Calculations on the reaction Cu(CO)2* + 2 Cl* → Cu vacancy + CuCl2(CO)2(g) at a top Cu atom (originally bonded to 4 Cl) on CuCl2(001) slab (simulation cell with a 1.67 nm² cross-section parallel to the surface) with r2SCAN+rVV10 (remark: not checked against measurements; a lower magnetic state may exist; an electron also moves, which the equation doesn't show; its electronic state is in doubt) yield a desorption energy of the etching product of 2.00 eV.
Calculations on the reaction Al(acac)2* + F* → Al vacancy + AlF(acac)2(g) at a top Al atom (originally bonded to 3 F and 3 O) on fluorinated α-Al2O3(0001), with 10.2 F per nm² (in a rebuilt form of the surface, 1.37 nm² cell) with rev-vdW-DF2//r2SCAN+rVV10 (remark: not checked against measurements; crowded by its periodic images; the starting site has a lower form; the surface has many rebuilt forms, and lower ones may exist) yield a desorption energy of the etching product of 5.05 eV.
With ωB97M-V//r2SCAN+rVV10, we obtain for the reaction Hf(TMEDA)* + 4 Cl* → Hf vacancy + HfCl4(TMEDA)(g) (TMEDA = tetramethylethylenediamine) at a top Hf atom (originally bonded to 4 O and 3 Cl) on chlorinated monoclinic HfO2(-111), with 9.2 Cl per nm² (1.31 nm² cell) (remark: not checked against measurements; includes the strain of a crowded layer; may include a rearrangement of the surface) a desorption energy of the etching product of 1.66 eV.
With RPBE//r2SCAN+rVV10, we obtain for the reaction Y(NMe2)* + 2 F* → Y vacancy + YF2(NMe2)(g) at a top Y atom (originally bonded to 8 F) on YF3(010) slab (simulation cell with a 1.66 nm² cross-section parallel to the surface) (remark: not checked against measurements) a desorption energy of the etching product of 2.89 eV.
Calculations on the reaction Mg(hfac)* + Cl* → Mg vacancy + MgCl(hfac)(g) at a top Mg atom (originally bonded to 5 Cl) on MgCl2(10-14) slab (simulation cell with a 1.56 nm² cross-section parallel to the surface) with rev-vdW-DF2//r2SCAN+rVV10 (remark: not checked against measurements) yield a desorption energy of the etching product of 2.34 eV.
Calculations on the reaction InCl3(CO)* + 3 H* (on O) → In vacancy holding 3 H + InCl3(CO)(g) at a top In atom (originally bonded to 5 O) on In2O3 (bixbyite), (111) surface, no adsorbates (simulation cell with a 1.78 nm² cross-section parallel to the surface) with r2SCAN+rVV10 (remark: not checked against measurements; a state may be metastable; the last uptake includes an O atom's return to its site) yield a desorption energy of the etching product of 2.58 eV.
Calculations on the reaction GaCl3* → Ga vacancy + GaCl3(g) at a top Ga atom (originally bonded to 6 F) on sixfold-coordinated site on GaF3(01-12) (simulation cell with a 2.01 nm² cross-section parallel to the surface) with ωB97M-V//r2SCAN+rVV10 (remark: not checked against measurements; a state may be metastable) yield a desorption energy of the etching product of 2.71 eV.
With rev-vdW-DF2//r2SCAN+rVV10, we obtain for the reaction Ga(OCH3)* + 2 F* → Ga vacancy + GaF2(OCH3)(g) at a top Ga atom (originally bonded to 3 F and 2 O) on fluorinated β-Ga2O3 (010) surface with an F coverage of 11.6 nm⁻² (simulation cell with a 1.37 nm² cross-section parallel to the surface) (remark: not checked against measurements; the surface is metastable, as it has a lower form) a desorption energy of the etching product of 4.39 eV.
With r2SCAN+rVV10, we obtain for the reaction Sc(OCH3)2* + F* → Sc vacancy + ScF(OCH3)2(g) at a top Sc atom (originally bonded to 5 F) on ScF3(100) slab at its fivefold-coordinated site (simulation cell with a 1.62 nm² cross-section parallel to the surface) (remark: not checked against measurements; the vacancy's form may be peculiar to r2SCAN+rVV10) a desorption energy of the etching product of 5.59 eV.
Calculations on the reaction Pd(PMe3)* + 2 Cl* → Pd vacancy + PdCl2(PMe3)(g) at a top Pd atom (originally bonded to 4 Cl) on α-PdCl2(110) surface (simulation cell with a 1.55 nm² cross-section parallel to the surface) with RPBE//r2SCAN+rVV10 (remark: not checked against measurements) yield a desorption energy of the etching product of 0.56 eV.
With r2SCAN+rVV10, we obtain for the reaction Hf(PMe3)* + 4 F* → HfF4(PMe3)(g) at the added Hf atom (originally bonded to 6 F) on HfF4(100) with a single HfF4 unit added (simulation cell with a 1.52 nm² cross-section parallel to the surface) (remark: not checked against measurements) a desorption energy of the etching product of 2.71 eV.
With r2SCAN+rVV10, we obtain for the reaction La(N2H4)* + 3 F* → La vacancy + LaF3(N2H4)(g) at a top La atom (originally bonded to 9 F) on LaF3(0001) slab (simulation cell with a 1.33 nm² cross-section parallel to the surface) (remark: not checked against measurements) a desorption energy of the etching product of 6.30 eV.
Calculations on the reaction Zr(OCH3)* + 3 F* → Zr vacancy + ZrF3(OCH3)(g) at a top Zr atom (originally bonded to 6 F) on β-ZrF4(100) surface (simulation cell with a 1.54 nm² cross-section parallel to the surface) with ωB97M-V//r2SCAN+rVV10 (remark: not checked against measurements) yield a desorption energy of the etching product of 3.90 eV.
With RPBE//r2SCAN+rVV10, we obtain for the reaction Cu(CH3COO)* + H* (on O) → Cu vacancy holding 1 H + Cu(CH3COO)(g) at a top Cu atom (originally bonded to 1 O) on clean Cu2O(111) (simulation cell with a 1.24 nm² cross-section parallel to the surface) (remark: not checked against measurements; a state may be metastable; another spin state is close in energy; its electronic state is in doubt) a desorption energy of the etching product of 2.37 eV.
Calculations on the reaction Al(dmae)2* + F* → Al vacancy + AlF(dmae)2(g) (dmae = 2-dimethylaminoethoxide) at a top Al atom (originally bonded to 6 F) on six-coordinate site of α-AlF3(01-12) (simulation cell with a 1.92 nm² cross-section parallel to the surface) with RPBE//r2SCAN+rVV10 (remark: not checked against measurements; crowded by its periodic images) yield a desorption energy of the etching product of 1.29 eV.
Calculations on the reaction RuCl2(CO)3* → RuCl2(CO)3(g) at the added Ru atom (originally bonded to 3 Ru) on Ru(0001) with an adatom (simulation cell with a 1.57 nm² cross-section parallel to the surface) with rev-vdW-DF2//r2SCAN+rVV10 (remark: not checked against measurements; a ligand lies nearer to the terrace than to the adatom; a state may be metastable; its electronic state is in doubt) yield a desorption energy of the etching product of 4.37 eV.
With HSE06-D3(BJ)//r2SCAN+rVV10, we obtain for the reaction Ti(HCOO)4* + 4 H* (on O) → Ti vacancy holding 4 H + Ti(HCOO)4(g) at a top Ti atom (originally bonded to 5 O) on bare rutile TiO2(110) (1.15 nm² cell) (remark: not checked against measurements; a state may be metastable; sensitive to the slab's thickness) a desorption energy of the etching product of 3.76 eV.
Calculations on the reaction Y(acac)3* + 3 H* (on O) → Y vacancy holding 3 H + Y(acac)3(g) at a top Y atom (originally bonded to 5 O) on bare bixbyite Y2O3(111) (1.94 nm² cell) with ωB97M-V//r2SCAN+rVV10 (remark: not checked against measurements; a state may be metastable) yield a desorption energy of the etching product of 6.09 eV.
Calculations on the reaction Zr(hfac)* + 3 F* → Zr vacancy + ZrF3(hfac)(g) at a top Zr atom (originally bonded to already come out onto the surface, 6.4 Å from its site, and has 6 F) on fluorinated m-ZrO2(-111), F areal density 18.0 × 10¹⁴ cm⁻² (surface: rebuilt, cell area: 1.33 nm²) with rev-vdW-DF2//r2SCAN+rVV10 (remark: not checked against measurements; the surface has many rebuilt forms, and lower ones may exist; the surface is metastable, as it has a lower form) yield a desorption energy of the etching product of 2.25 eV.
With ωB97M-V//r2SCAN+rVV10, we obtain for the reaction Zn(NMe2)* + F* → Zn vacancy + ZnF(NMe2)(g) at a top Zn atom (originally bonded to 5 F) on ZnF2(110) slab (simulation cell with a 1.65 nm² cross-section parallel to the surface) (remark: not checked against measurements) a desorption energy of the etching product of 3.50 eV.
Calculations on the reaction Zn(SCH3)2* + 2 H* (on O) → Zn vacancy holding 2 H + Zn(SCH3)2(g) at a top Zn atom (originally bonded to 3 O) on bare wurtzite ZnO(10-10) (1.34 nm² cell) with r2SCAN+rVV10 (remark: not checked against measurements; a state may be metastable) yield a desorption energy of the etching product of 3.65 eV.
Calculations on the reaction Co(PEt3)2* + 2 Cl* → Co vacancy + CoCl2(PEt3)2(g) at a top Co atom (originally bonded to 5 Cl) on CoCl2(10-14) slab (simulation cell with a 1.49 nm² cross-section parallel to the surface) with ωB97M-V//r2SCAN+rVV10 (remark: not checked against measurements; another spin state is close in energy; crowded by its periodic images) yield a desorption energy of the etching product of 2.39 eV.
Calculations on the reaction Zr(acac)4* → Zr vacancy + Zr(acac)4(g) at a top Zr atom (originally bonded to 6 F) on β-ZrF4(100) surface (simulation cell with a 1.54 nm² cross-section parallel to the surface) with ωB97M-V//r2SCAN+rVV10 (remark: not checked against measurements; a state may be metastable; crowded by its periodic images) yield a desorption energy of the etching product of 4.15 eV.
Calculations on the reaction SnH2* + 2 F* → Sn vacancy + SnH2F2(g) at a top Sn atom (originally bonded to 5 O and 1 F) on fluorinated rutile SnO2(110), with 9.3 F per nm² (1.29 nm² cell) with r2SCAN+rVV10 (remark: not checked against measurements; a state may be metastable; sensitive to the slab's thickness) yield a desorption energy of the etching product of 3.45 eV.
Calculations on the reaction Sn(py)2* + 4 F* → Sn vacancy + SnF4(py)2(g) (py = pyridine) at a top Sn atom (originally bonded to 6 F) on SnF4(001) slab (simulation cell with a 1.65 nm² cross-section parallel to the surface) with HSE06-D3(BJ)//r2SCAN+rVV10 (remark: not checked against measurements; a state may be metastable) yield a desorption energy of the etching product of 3.85 eV.
Calculations on the reaction Hf(CF3COO)4* + 4 H* (on O) → Hf vacancy holding 4 H + Hf(CF3COO)4(g) at a top Hf atom (originally bonded to 6 O) on bare m-HfO2(-111) surface (simulation cell with a 1.31 nm² cross-section parallel to the surface) with ωB97M-V//r2SCAN+rVV10 (remark: not checked against measurements; a state may be metastable) yield a desorption energy of the etching product of 7.20 eV.
Calculations on the reaction AlCl3* → Al vacancy + AlCl3(g) at a top Al atom (originally bonded to 4 F and 2 O) on amorphous form of AlOF (surface: rebuilt, cell area: 1.39 nm²) with ωB97M-V//r2SCAN+rVV10 (remark: not checked against measurements; a state may be metastable; one site of one small amorphous model) yield a desorption energy of the etching product of 4.73 eV.
Calculations on the reaction HfCl4* → Hf vacancy + HfCl4(g) at a top Hf atom (originally bonded to 6 F) on amorphous form of HfOF2 (simulation cell with a 1.39 nm² cross-section parallel to the surface) with ωB97M-V//r2SCAN+rVV10 (remark: not checked against measurements; a state may be metastable; one site of one small amorphous model) yield a desorption energy of the etching product of 2.55 eV.
Calculations on the reaction Zn(PMe3)2* + 2 Cl* → Zn vacancy + ZnCl2(PMe3)2(g) at a top Zn atom (originally bonded to 4 Cl) on delta-ZnCl2 (100) (simulation cell with a 1.82 nm² cross-section parallel to the surface) with RPBE//r2SCAN+rVV10 (remark: not checked against measurements; a state may be metastable) yield a desorption energy of the etching product of -0.19 eV.